DFT results

Nb4V2C3 (space group P31m); r2SCAN; a-axis length: 5.293 Å; cell length c: 4.846 Å; D_calc: 7.196 g cm⁻³; mean nearest-neighbour distance: 2.105 Å; shortest interatomic distance d_min: 2.066 Å
MgRhPdGa (space group F-43m); r2SCAN; a-axis length: 6.116 Å
Ba4MgIn (space group P4/mmm); r2SCAN; a-axis length: 4.354 Å; cell length c: 15.49 Å; D_calc: 3.894 g cm⁻³; mean nearest-neighbour distance: 3.688 Å; average distance from In to its 8 nearest neighbors: 3.641 Å
SrMg5 (space group P4/mmm), Zr substituting for Sr, 1 in 9; r2SCAN; a-axis length: 3.581 Å; cell length c: 12.19 Å; average nearest-neighbor distance at the 12-coordinate dopant site: 3.424 Å; relative change in volume per atom: -2.301 %
rhombohedral GaAl4As2Sb3 (space group R3m), Se incorporated on the Sb sublattice (next to 3 Al and 1 Ga), 1 out of 12; r2SCAN; a-axis length: 4.216 Å; cell length c: 51.60 Å; average nearest-neighbor distance at the 4-coordinate dopant site: 2.600 Å; relative change in volume per atom: -0.575 %
tetragonal copper indium diselenide (space group P-4m2); r2SCAN; a-axis length: 4.124 Å; cell length c: 5.784 Å; D_calc: 5.677 g cm⁻³; mean nearest-neighbour distance: 2.474 Å; average distance from Se to its 4 nearest neighbors: 2.522 Å [lab value: CuInSe2 (I-42d): density 5.75 g/cm³]
Li4CuCl5 (space group R3m), Br substituting for Cl (site 5 of 5), 6.67% Br; HSE06; a-axis length: 3.888 Å; cell length c: 47.48 Å; average nearest-neighbor distance at the 4-coordinate dopant site: 2.485 Å; relative change in volume per atom: 1.223 %
BaZn2AlGe (space group I4mm); r2SCAN; a-axis length: 4.498 Å; cell length c: 10.87 Å
monoclinic Zn7Se2Te5 (space group Cm), Bi incorporated on the Te sublattice (site 1 of 5), 1 out of 15; r2SCAN; a-axis length: 7.331 Å; lattice parameter b: 4.232 Å; cell length c: 24.46 Å; average nearest-neighbor distance at the 4-coordinate dopant site: 2.655 Å; relative change in volume per atom: 0.336 %
hexagonal TiWCo4 (space group P-6m2), vanadium incorporated on the Ti sublattice, 1 out of 6; r2SCAN; a-axis length: 4.717 Å; cell length c: 7.657 Å; average nearest-neighbor distance at the 16-coordinate dopant site: 2.780 Å; relative change in volume per atom: -0.409 %
rhombohedral Y2MnSnO6 (space group R3), Pb incorporated on the Y sublattice (site 2 of 2), 1 out of 8; r2SCAN; a-axis length: 5.596 Å; cell length c: 14.28 Å; average nearest-neighbor distance at the 6-coordinate dopant site: 2.545 Å; relative change in volume per atom: -1.233 %
tetragonal VCr8 (space group I4/mmm); r2SCAN; a-axis length: 8.533 Å; cell length c: 2.842 Å; D_calc: 7.493 g cm⁻³; mean nearest-neighbour distance: 2.441 Å; shortest interatomic distance d_min: 2.418 Å